Task: estimate the PBEsol+DMFT at 600 K with a fixed double counting, paramagnetic result for YCr2Si2C [#123] (double counting: fixed, bands: pbesol, kelvin: 600).
Answer: paramagnet's gap by DMFT 0.0 eV, mass enhancement by DMFT 1.59, electronic heat capacity coefficient γ by DMFT, per formula unit 18.4 mJ/(mol K²), paramagnet's largest lasting local moment along one axis by DMFT 0.56 μB and largest instantaneous local moment along one axis by DMFT 1.96 μB

Task: estimate the PBEsol+DMFT at 600 K with a fixed double counting, paramagnetic result for FePd2 [#70].
Answer: paramagnet's gap by DMFT 0.0 eV, largest instantaneous local moment along one axis by DMFT 3.07 μB and paramagnet's largest lasting local moment along one axis by DMFT 2.95 μB

Q: What does PBEsol+DMFT at 600 K, paramagnetic give for Sc2Nb3VN6 [#193] (double counting: following, bands: pbesol, kelvin: 600)?
A: The paramagnet's gap by DMFT is 0.0 eV, the paramagnet's largest lasting local moment along one axis by DMFT is 2.00 μB and the largest instantaneous local moment along one axis by DMFT is 2.42 μB.

Measurements on CuV2S4 (spinel, Fd-3m) find a band gap of 0 eV (a metal, no gap).
Q: What does PBEsol+DMFT at 600 K with a fixed double counting, paramagnetic give for CuV2S4 [#227] (double counting: fixed, kelvin: 600)?
A: The paramagnet's gap by DMFT is 0.0 eV, the mass enhancement by DMFT is 2.40, the electronic heat capacity coefficient γ by DMFT, per formula unit is 30.6 mJ/(mol K²), the paramagnet's largest lasting local moment along one axis by DMFT is 1.30 μB and the largest instantaneous local moment along one axis by DMFT is 2.14 μB.

Q: What does r2SCAN+DMFT at 600 K, paramagnetic give for Na3FeSc2Ir2O9 [#187] (double counting: following, kelvin: 600)?
A: The paramagnet's gap by DMFT is 2.3 eV, the paramagnet's largest lasting local moment along one axis by DMFT is 4.62 μB and the largest instantaneous local moment along one axis by DMFT is 4.65 μB.

Q: What does r2SCAN+DMFT at 600 K with a fixed double counting, paramagnetic give for ScHfFe6 [#187] (double counting: fixed, bands: r2scan, kelvin: 600)?
A: The paramagnet's gap by DMFT is 0.0 eV, the paramagnet's largest lasting local moment along one axis by DMFT is 1.36 μB and the largest instantaneous local moment along one axis by DMFT is 2.15 μB.

Task: estimate the r2SCAN+DMFT at 600 K with a fixed double counting, paramagnetic result for Ni3Pd5Cu4 [P4/mmm] (double counting: fixed, bands: r2scan, kelvin: 600).
Answer: paramagnet's gap by DMFT 0.0 eV

Q: What does PBEsol+DMFT at 600 K with a fixed double counting, paramagnetic give for FePd3Si2 [#11] (double counting: fixed, bands: pbesol, kelvin: 600)?
A: The paramagnet's gap by DMFT is 0.0 eV, the mass enhancement by DMFT is 2.86, the electronic heat capacity coefficient γ by DMFT, per formula unit is 29.4 mJ/(mol K²), the paramagnet's largest lasting local moment along one axis by DMFT is 1.34 μB and the largest instantaneous local moment along one axis by DMFT is 2.06 μB.

Q: What does r2SCAN+DMFT at 600 K with a fixed double counting, paramagnetic give for Ti3Ta3Mn6Ge5Si [#6]?
A: The paramagnet's gap by DMFT is 0.0 eV, the largest instantaneous local moment along one axis by DMFT is 2.19 μB and the paramagnet's largest lasting local moment along one axis by DMFT is 0.96 μB.

Q: What does r2SCAN+DMFT at 600 K with a fixed double counting, paramagnetic give for NbCoPd7 [#44] (double counting: fixed, bands: r2scan, kelvin: 600)?
A: The paramagnet's gap by DMFT is 0.0 eV, the paramagnet's largest lasting local moment along one axis by DMFT is 1.60 μB and the largest instantaneous local moment along one axis by DMFT is 1.86 μB.

Q: What does PBEsol+DMFT at 600 K with a fixed double counting, paramagnetic give for MnAl5 [P-62m]?
A: The paramagnet's gap by DMFT is 0.0 eV, the mass enhancement by DMFT is 1.47, the electronic heat capacity coefficient γ by DMFT, per formula unit is 9.0 mJ/(mol K²), the largest instantaneous local moment along one axis by DMFT is 2.14 μB and the paramagnet's largest lasting local moment along one axis by DMFT is 0.57 μB.

Q: What does r2SCAN+DMFT at 300 K with a fixed double counting, paramagnetic give for Co3Rh4Pt [P4/mmm] (double counting: fixed, bands: r2scan, kelvin: 300)?
A: The paramagnet's gap by DMFT is 0.0 eV, the paramagnet's largest lasting local moment along one axis by DMFT is 0.70 μB and the largest instantaneous local moment along one axis by DMFT is 1.69 μB.

Experiment gives VO2 (monoclinic) a band gap of 0.6 eV (semiconducting phase, approximate value).
Task: estimate the PBEsol+DMFT at 600 K with U = 7.5 eV, paramagnetic result for VO2 [P42/m] (u: 7.5, double counting: following, kelvin: 600).
Answer: paramagnet's gap by DMFT 0.5 eV, paramagnet's largest lasting local moment along one axis by DMFT 0.99 μB and largest instantaneous local moment along one axis by DMFT 1.53 μB

Q: What does r2SCAN+DMFT at 600 K with U = 4.9 eV and a fixed double counting, paramagnetic give for NiPd5Se [#123] (u: 4.9, double counting: fixed, bands: r2scan, kelvin: 600)?
A: The paramagnet's gap by DMFT is 0.0 eV, the paramagnet's largest lasting local moment along one axis by DMFT is 0.75 μB and the largest instantaneous local moment along one axis by DMFT is 1.08 μB.

Q: What does r2SCAN+DMFT at 600 K with a fixed double counting, paramagnetic give for Ni9Rh4In3 [#215] (double counting: fixed, bands: r2scan, kelvin: 600)?
A: The paramagnet's gap by DMFT is 0.0 eV, the paramagnet's largest lasting local moment along one axis by DMFT is 0.32 μB and the largest instantaneous local moment along one axis by DMFT is 1.16 μB.

Task: estimate the r2SCAN+DMFT at 600 K with a fixed double counting, paramagnetic result for Ni3Pd5Te [#38] (double counting: fixed, bands: r2scan, kelvin: 600).
Answer: paramagnet's gap by DMFT 0.0 eV and largest instantaneous local moment along one axis by DMFT 1.04 μB

Q: What does r2SCAN+DMFT at 600 K with a fixed double counting, paramagnetic give for YCoIn2 [#51] (double counting: fixed, bands: r2scan, kelvin: 600)?
A: The paramagnet's gap by DMFT is 0.0 eV.

Task: estimate the r2SCAN+DMFT at 600 K with a fixed double counting, paramagnetic result for L12 Fe3Pt (double counting: fixed, bands: r2scan, kelvin: 600).
Answer: paramagnet's gap by DMFT 0.0 eV and paramagnet's largest lasting local moment along one axis by DMFT 1.90 μB

Task: estimate the PBEsol+DMFT at 600 K with a fixed double counting, paramagnetic result for Zr4V3CrAs4 [#123].
Answer: paramagnet's gap by DMFT 0.0 eV, instantaneous local moment by DMFT 3 μB and lasting local moment by DMFT 2.37 μB

Task: estimate the r2SCAN+DMFT at 600 K with a fixed double counting, paramagnetic result for CoNi3Be4 [Cmmm] (double counting: fixed, bands: r2scan, kelvin: 600).
Answer: paramagnet's gap by DMFT 0.0 eV, mass enhancement by DMFT 1.21, electronic heat capacity coefficient γ by DMFT, per formula unit 3.5 mJ/(mol K²), paramagnet's largest lasting local moment along one axis by DMFT 0.06 μB and largest instantaneous local moment along one axis by DMFT 1.24 μB

Task: estimate the PBEsol+DMFT at 600 K with a fixed double counting, paramagnetic result for CoPd5Ge3 [#160] (double counting: fixed, bands: pbesol, kelvin: 600).
Answer: paramagnet's gap by DMFT 0.0 eV, mass enhancement by DMFT 1.64, electronic heat capacity coefficient γ by DMFT, per formula unit 21.4 mJ/(mol K²), paramagnet's largest lasting local moment along one axis by DMFT 0.62 μB and largest instantaneous local moment along one axis by DMFT 1.49 μB

Q: What does r2SCAN+DMFT at 600 K, paramagnetic give for Na2CrN2 [#72] (double counting: following, bands: r2scan, kelvin: 600)?
A: The paramagnet's gap by DMFT is 0.0 eV, the mass enhancement by DMFT is 1.42, the electronic heat capacity coefficient γ by DMFT, per formula unit is 16.6 mJ/(mol K²), the paramagnet's largest lasting local moment along one axis by DMFT is 0.44 μB and the largest instantaneous local moment along one axis by DMFT is 1.74 μB.

Task: estimate the r2SCAN+DMFT at 600 K, paramagnetic result for CaNbO3 [Pnma] (double counting: following, bands: r2scan, kelvin: 600).
Answer: paramagnet's gap by DMFT 0.0 eV, mass enhancement by DMFT 1.35, electronic heat capacity coefficient γ by DMFT, per formula unit 7.1 mJ/(mol K²), paramagnet's largest lasting local moment along one axis by DMFT 0.26 μB and largest instantaneous local moment along one axis by DMFT 1.48 μB

Q: What does PBEsol+DMFT at 600 K with a fixed double counting, paramagnetic give for MnRu3As8 [P2/m] (double counting: fixed, bands: pbesol, kelvin: 600)?
A: The paramagnet's gap by DMFT is 0.0 eV, the paramagnet's largest lasting local moment along one axis by DMFT is 2.59 μB and the largest instantaneous local moment along one axis by DMFT is 2.94 μB.